First-principles data

| formula | case | functional | remark | result |
|---|---|---|---|---|
| a free-standing (100) film of 8 cation layers cut from tetragonal (P42/nmc) Hf0.5Zr0.5O2 | indexed on a 3.6 × 3.6 × 5.2 Å cell, Hf and Zr in alternate planes, with 3 H2O taken up on each face per 37 Å² cell | r²SCAN on r²SCAN+rVV10 geometries | the same calculation in r2SCAN+rVV10 missed its lab check; it may have no barrier to the lower form; rough, as the bare film leaves this phase; only metastable | binding energy per adsorbed H2O relative to the pristine film (negative for favorable binding) -1.208 eV |
| a free-standing (001) film of 6 cation layers cut from polar orthorhombic (Pca21) ZrO2 | polar axis c, at -1.5% biaxial strain, with 1 × (OH⁻ added on the positive face and H⁺ added on the negative face) per 26 Å² cell | one-shot HSE06 on r²SCAN+rVV10 orbitals and geometries | not checked against measurements; rough, as the bare film leaves this phase | ΔE_rxn per pair of charges added to the faces (clean-slab reference, H2O consumed, exothermic if negative) -0.721 eV |
| a free-standing (001) film of 6 cation layers cut from tetragonal (P42/nmc) HfO2 | indexed on a 3.6 × 3.6 × 5.2 Å cell, with 2 H2O taken up on each face per 25 Å² cell | PBEsol on r²SCAN+rVV10 geometries | the same calculation in r2SCAN+rVV10 missed its lab check; the film left that phase as it relaxed, and what it became depends on the search | binding energy per adsorbed H2O relative to the pristine film (negative for favorable binding) -1.543 eV |
| freestanding (0001)-oriented film of wurtzite AlN (P63mc, 4 cation layers thick) | 2×2 cell, with 3 × (OH⁻ added on the positive face and H⁺ added on the negative face) per 33 Å² cell | HSE06 on r²SCAN+rVV10 geometries | not checked against measurements; rough, as the bare film leaves this phase | ΔE_rxn per pair of charges added to the faces (clean-slab reference, H2O consumed, exothermic if negative) -3.130 eV |